compound & case & method & remark & result \\
\hline
aqueous reaction SiF3(N(CH3)2) + H3PO4 → CH3(NHCH3) + SiF3(OP(O)(OH)2) & 1 M in pure H2O, no dissociation, no explicit solvent waters & r2SCAN-D4/SMD//B3LYP-D4 & checked against only a few measurements & Gibbs energy of reaction at 25 °C -27.3 kJ/mol \\
Pt(111)/Pca2_1-Hf0.5Zr0.5O2(111)/Pt(111) junction in short circuit & 6 cation planes thick, ordered alloy, fcc Pt strained to fit the film, abrupt single-domain model, polarization counted from cubic fluorite, with 1/2 O added for each outermost cation at its top interface, polarized away from the top interface & TASK on r2SCAN+rVV10 geometries & the same calculation in HSE06 missed its lab check; an electrode reconstructed & electron barrier (interface that the polarization points away from) 3.76 eV; electron barrier (interface that the polarization points toward) 2.88 eV; hole barrier (interface that the polarization points away from) 1.54 eV; hole barrier (interface that the polarization points toward) 2.42 eV \\
aqueous [Ru(CH2N5)(CH3N5)(OH)2(H2O)2] & octahedral, doublet, ligand bound by 2 ring N, protonated at ring N; ligand, in any protonation state: 5-aminotetrazolate & ωB97M-V/SMD//B3LYP-D4 with no outer waters & - & spin population on Ru 0.86 \\
free-standing GaSe monolayer with an Sb adatom & - & dielectric-dependent range-separated hybrid r2SCAN & such values missed their lab check & transition level above valence band (+1/0) 1.51 eV; transition level below conduction band (+1/0) 2.23 eV; transition level relative to the vacuum level (+1/0) -5.29 eV \\
amorphous InGaO_x (In/Ga = 1/5) & O atom (bonded to 1 In and 2 Ga; 3.34 Å from the defect) at interstitial H (charge +1; as a hydroxyl; nearest metals Ga at 2.3 Å, In at 2.4 Å, Ga at 2.5 Å, In at 2.7 Å and Ga at 2.8 Å) & r2SCAN & not checked against measurements; a learned potential made the glass; without the cell's charged background, about 0.2 eV higher per unit of positive charge; with the core hole its sign may differ & initial-state O 1s binding-energy shift (relative to its element's mean in the defect-free film) -0.03 eV; initial-state O 1s binding-energy shift (relative to the same atom without the defect) 0.13 eV \\
zinc blende AlN with P on 2.08% of the anion sites & σ = 0, Al48PN47 supercell & HSE06 on r2SCAN+rVV10 geometries & this method missed its lab check & computed band gap (counting any defect levels) 3.51 eV \\
α-AlF3(11-20) & ligand transfer F* + SiCl4 → Cl* + SiFCl3, which hands Cl to a top Al atom (originally bonded to 5 F), simulation cell with a 1.39 nm² cross-section parallel to the surface & transition-state theory on rev-vdW-DF2//r2SCAN+rVV10 & r2SCAN+rVV10 missed its lab check on barriers & log10 of the rate of crossing the barrier in s⁻¹ (from the gas at 1 Torr, per free site, 150 °C) 1.1; log10 of the rate of crossing the barrier in s⁻¹ (from the gas at 1 Torr, per free site, 250 °C) 0.9; log10 of the rate of crossing the barrier in s⁻¹ (from the gas at 1 Torr, per free site, 350 °C) 0.8; log10 of the rate constant of crossing the barrier in s⁻¹ (from the adsorbed state, 150 °C) 7.3; log10 of the rate constant of crossing the barrier in s⁻¹ (from the adsorbed state, 250 °C) 8.2; log10 of the rate constant of crossing the barrier in s⁻¹ (from the adsorbed state, 350 °C) 8.8 \\
amorphous InGaO_x (In/Ga = 2/1) & Ga atom (bonded to 5 O; to 4 O without the defect; 2.40 Å from the defect) at interstitial H (charge +1; as a hydroxyl; nearest metals Ga at 2.4 Å, In at 2.6 Å, Ga at 2.8 Å, Ga at 2.9 Å and In at 3.0 Å) & HSE06 on r2SCAN geometries & such values missed their lab check; a learned potential made the glass; the sign means little, as η is near 1 & quadrupole coupling C_Q of ⁷¹Ga -23.9 MHz \\
hydrogenated amorphous silicon carbide (SiC:H) with 42% H (modelled as Si40C44H60) & reaction Si-CH3 + HBr → Si-Br + CH4 of one molecule with one Si-CH3 bond, at one 1.86 Å bond picked as typical, with the attacked Si bonded to 4 C, and the leaving C to 3 H and 1 Si at angles of 107°, 113° and 114° to the bond & PBE0-D3(BJ) on r2SCAN+rVV10 geometries & not checked against measurements; the glass is a bond-switching model & energy of the molecule beside the bond before it reacts (relative to the free gas and the empty glass) -0.04 eV \\
solid W(C12H21N2)2(NtBu)O (C12H21N2 has SMILES Cc1c(C(C)(C)C)n[n-]c1C(C)(C)C) & molecular solid, space group: P-1, formula units per primitive cell: 4, packing: hypothetical, from the Mo analog & rev-vdW-DF2 & - & mean W-O bond length 1.748 Å; mean W-N bond length 2.079 Å; shortest intermolecular C-H contact 2.70 Å; shortest intermolecular O-H contact 2.43 Å; shortest intermolecular C-C contact 3.30 Å \\
C_O with added H near the a-Al2O3/a-InGa3Zn2O8 interface & z = 1.0 Å into amorphous InGa3Zn2O8, with z = 0 at interface 1 & TASK & one site in one model; one charge is only metastable; the passivant doesn't stay bonded at the defect; includes a wider rearrangement of the stack; an unsure charge correction; its depth differs with its charge; the same calculation in HSE06 missed its lab check & transition level above valence band of amorphous InGa3Zn2O8 (+7/+6) 4.10 eV \\
GaN & complex formed by Cd replacing Ga and Cd replacing Ga, charge -1, spin 1/2, about Cs symmetry, nucleus: Cd with 4 N at 2.15 to 2.19 Å, part of the defect, 2.19 Å from the atom with the most spin, the lower in isotropic coupling's size of 2 such & HSE06 & - & net spin on the atom (in its Voronoi cell) 0.030 electrons; net s spin on the atom (in its PAW sphere) -0.009 electrons; net p spin on the atom (in its PAW sphere) 0.011 electrons; net d spin on the atom (in its PAW sphere) 0.034 electrons; net f spin on the atom (in its PAW sphere) 0.003 electrons \\